{"compound": "clean Ru(0001) surface", "system": "reaction HfCpCl3 → Hf(C5H5)Cl2* + Cl* (HfCpCl3 = trichloro(cyclopentadienyl)hafnium) at a full inhibitor layer of acetylacetone (enol) (bound by Hacac → C5H7O2* + ½ H2; 2.5 per nm²), less one molecule per cell,, supercell area of 1.57 nm²", "method": "optB88-vdW//r2SCAN+rVV10", "remark": "not checked against measurements; an unconfirmed saddle; the inhibitors move aside, over an unknown barrier", "ΔE‡ relative to the separated reactants [eV]": -0.96, "barrier height measured from the adsorbed state [eV]": 0.28, "increase in TS energy caused by the inhibitor, relative to the uninhibited surface, each at its best site [eV]": 1.33}
{"compound": "amorphous InGaZnO4", "system": "reaction Ga-O + H2 → Ga-H + H-O of one molecule with one Ga-O bond, at one 1.89 Å bond picked for a low transition state, with the attacked Ga bonded to 5 O, and the leaving O to 2 Ga and 1 Zn at angles of 96° and 149° to the bond", "method": "r2SCAN+rVV10", "remark": "barely checked against measurements; a learned potential made the glass; other bonds change too; probably about 0.2 eV too low, to judge by coupled cluster on molecules; the search is unsure in glasses with a metal; reducing the cations instead may be far more favourable; the attacked bond doesn't fully break", "transition-state energy relative to the gas-phase molecule and pristine glass [eV]": 0.99}
{"compound": "amorphous HfO2 with 6.7 OH per nm²", "system": "reaction O-H* + HfCp(OMe)3 → O-Hf(OMe)3* + CpH (HfCp(OMe)3 = (cyclopentadienyl)trimethoxohafnium) at a full inhibitor layer of bis(dimethylamino)dimethylsilane (bound by SiMe2(NMe2)2 + H* → SiC4H12N* + C2H7N; 1.7 per nm²), less one molecule per cell,, 1.19 nm² cell", "method": "rev-vdW-DF2//r2SCAN+rVV10", "remark": "not checked against measurements; a higher saddle may lie on the way; one patch of a glass that a learned potential made", "ΔE‡ relative to the separated reactants [eV]": -0.46, "barrier height measured from the adsorbed state [eV]": 1.09, "increase in TS energy caused by the inhibitor, relative to the uninhibited surface, each at its best site [eV]": 0.82}
{"compound": "a-Si3N4 with an areal density of 4.3 per nm² for NH2 and 4.3 per nm² for NH", "system": "reaction N-H* + MoCl5 → N-MoCl4* + HCl at a full inhibitor layer of 1,2,4-triazole (bound by triazole + NH2* → C2H2N3* + NH3; 3.4 per nm²), less one molecule per cell,, supercell area of 1.16 nm²", "method": "r2SCAN+rVV10", "remark": "not checked against measurements; an unconfirmed saddle; its edge-sharing tetrahedra may be unusually reactive; one patch of a glass that a learned potential made; the slab has a lower form", "ΔE‡ relative to the separated reactants [eV]": -0.08, "barrier height measured from the adsorbed state [eV]": 1.53, "increase in TS energy caused by the inhibitor, relative to the uninhibited surface, each at its best site [eV]": 0.91}
{"compound": "clean Cu(111) surface", "system": "reaction MoCl5 → MoCl4* + Cl* at a full inhibitor layer of 3-hexyne (bound by hexyne → C6H9* + ½ H2; 2.7 per nm²), less one molecule per cell,, supercell area of 1.48 nm²", "method": "optB88-vdW//r2SCAN+rVV10", "remark": "not checked against measurements; an unconfirmed saddle; the inhibitors move aside, over an unknown barrier", "ΔE‡ relative to the separated reactants [eV]": -2.57, "barrier height measured from the adsorbed state [eV]": 0.17, "increase in TS energy caused by the inhibitor, relative to the uninhibited surface, each at its best site [eV]": -0.13}
{"compound": "clean W(110) surface", "system": "reaction Hf(OtBu)4 → C16H35HfO4* + H* (by C-H scission; Hf(OtBu)4 = tetrakis(tert-butoxo)hafnium) at a full inhibitor layer of butanal (bound by butanal → C4H7O* + ½ H2; 4.0 per nm²), less one molecule per cell,, supercell area of 1.48 nm²", "method": "rev-vdW-DF2//r2SCAN+rVV10", "remark": "not checked against measurements", "ΔE‡ relative to the separated reactants [eV]": 0.13, "barrier height measured from the adsorbed state [eV]": 1.08, "increase in TS energy caused by the inhibitor, relative to the uninhibited surface, each at its best site [eV]": 2.36, "ΔE, separated reactants → adsorbed products [eV]": -0.71}
{"compound": "amorphous Al2O3 film surface with an areal OH density of 7.2/nm²", "system": "reaction O-H* + MoO2Cl2 → O-MoO2Cl* + HCl at a full inhibitor layer of aniline (bound by aniline + OH* → C6H6N* + H2O; 4.5 per nm²), supercell area of 1.11 nm²", "method": "r2SCAN+rVV10", "remark": "not checked against measurements; an unconfirmed saddle; one patch of a glass that a learned potential made; the slab has a lower form", "ΔE‡ relative to the separated reactants [eV]": 1.52, "barrier height measured from the adsorbed state [eV]": 1.83}
{"compound": "amorphous SiO2 film surface with an areal OH density of 4.1/nm²", "system": "reaction O-H* + Ru(acac)3 → O-Ru(acac)2* + Hacac (Ru(acac)3 = tris(acetylacetonato)ruthenium) at a full inhibitor layer of (dimethylamino)trimethylsilane (bound by SiMe3(NMe2) + H* → SiC3H9* + C2H7N; 2.8 per nm²), less one molecule per cell,, supercell area of 1.45 nm²", "method": "rev-vdW-DF2//r2SCAN+rVV10", "remark": "not checked against measurements; one patch of a glass that a learned potential made; the slab has a lower form; the top may be a constrained point on the way into the layer", "ΔE‡ relative to the separated reactants [eV]": 1.23}
{"compound": "bare Mo(110)", "system": "reaction HfCl4 → HfCl3* + Cl* at a full inhibitor layer of aniline (bound by aniline → C6H6N* + ½ H2; 2.6 per nm²), 1.54 nm² cell", "method": "optB88-vdW//r2SCAN+rVV10", "remark": "not checked against measurements; an unconfirmed saddle; the inhibitors move aside, over an unknown barrier", "ΔE‡ relative to the separated reactants [eV]": 0.04, "barrier height measured from the adsorbed state [eV]": 0.72, "increase in TS energy caused by the inhibitor, relative to the uninhibited surface, each at its best site [eV]": 2.80}
{"compound": "borosilicate glass with an atomic ratio B:Si = 4:15 (modeled as Si30B8O72)", "system": "reaction B-O + H2O → B-OH + H-O of one molecule with one B-O bond, single site picked for low TS energy, d(B–O) = 1.37 Å, attacked B coordination 3 O, leaving O coordination 1 B + 1 Si, ∠B–O–Si = 124°", "method": "rev-vdW-DF2 on r2SCAN+rVV10 geometries", "remark": "barely checked against measurements; the glass is a bond-switching model; probably about 0.2 eV too low, to judge by coupled cluster on molecules", "transition-state energy relative to the gas-phase molecule and pristine glass [eV]": 0.30, "activation energy relative to the molecule's lowest-energy state next to the bond [eV]": 0.77}
{"compound": "amorphous Ta2O5 film surface with an areal OH density of 4.7/nm²", "system": "reaction O-H* + MoO2Cl2 → O-MoO2Cl* + HCl at a full inhibitor layer of ethanol (bound by EtOH + OH* → C2H5O* + H2O; 4.7 per nm²), less one molecule per cell,, supercell area of 1.27 nm²", "method": "ωB97M-V//r2SCAN+rVV10", "remark": "not checked against measurements; from a constrained structure, not a true saddle; one patch of a glass that a learned potential made; the products lie above the transition state; the slab has a lower form", "ΔE‡ relative to the separated reactants [eV]": -0.59, "increase in TS energy caused by the inhibitor, relative to the uninhibited surface, each at its best site [eV]": 0.52}
{"compound": "hydroxylated (-111) surface of monoclinic ZrO2, with 4.5 bridging OH groups per nm²", "system": "reaction O-H* + Ru(EtCp)2 → O-Ru(EtCp)* + EtCpH (Ru(EtCp)2 = bis(ethylcyclopentadienyl)ruthenium) at a full inhibitor layer of acetylacetone (enol) (bound by Hacac + OH* → C5H7O2* + H2O; 3.0 per nm²), supercell area of 1.33 nm²", "method": "rev-vdW-DF2//r2SCAN+rVV10", "remark": "not checked against measurements; from a constrained structure, not a true saddle", "ΔE‡ relative to the separated reactants [eV]": 4.95, "barrier height measured from the adsorbed state [eV]": 5.56, "increase in TS energy caused by the inhibitor, relative to the uninhibited surface, each at its best site [eV]": 4.06}
{"compound": "clean TiN(100) surface", "system": "reaction Ru(EtCp)(dmpd) → Ru(EtCp)* + dmpd* (Ru(EtCp)(dmpd) = (2,4-dimethylpentadienyl)(ethylcyclopentadienyl)ruthenium) at a full inhibitor layer of butanal (bound by butanal → C4H7O* + ½ H2; 5.6 per nm²), supercell area of 1.78 nm²", "method": "rev-vdW-DF2//r2SCAN+rVV10", "remark": "not checked against measurements; a surface atom is drawn up, over an unknown barrier; from a constrained structure, not a true saddle; the inhibitors move aside, over an unknown barrier", "ΔE‡ relative to the separated reactants [eV]": 7.45, "barrier height measured from the adsorbed state [eV]": 7.97, "increase in TS energy caused by the inhibitor, relative to the uninhibited surface, each at its best site [eV]": 7.08}
{"compound": "amorphous WO3 with an OH density of 4.1 nm⁻², as a model of native W oxide", "system": "reaction MoCl5 → MoCl4* + Cl* at a full inhibitor layer of butylphosphonic acid (bound by BuPO3H2 + OH* → PC4H10O3* + H2O; 1.4 per nm²), supercell area of 1.46 nm²", "method": "HSE06-D3(BJ)//r2SCAN+rVV10", "remark": "not checked against measurements; from a constrained structure, not a true saddle; one patch of a glass that a learned potential made", "ΔE‡ relative to the separated reactants [eV]": -0.80, "barrier height measured from the adsorbed state [eV]": 0.45, "increase in TS energy caused by the inhibitor, relative to the uninhibited surface, each at its best site [eV]": 0.15}